Calculated properties

Q: What does rev-vdW-DF2 give for the band of the B-O stretch of O bonded to B and Hf (mixed with the B-O stretch of OH bonded to B and Hf; B-O stretch of O bonded to B and Si; one mode per cell) at the reacting site after the step B-O-H* + HfCl4 → B-O-HfCl3* + HCl (earlier: BCl3 binds at O-H and loses Cl as HCl, then H2O replaces the grafted group's Cl with OH, releasing HCl (twice)) on α-cristobalite SiO2(101) with 4.9 single silanols per nm² (1.6 nm² cell) (remark: such values missed their lab check in r2SCAN+rVV10; the product may have lower forms)?
A: The vibrational frequency in the harmonic approximation is 1222 cm-1.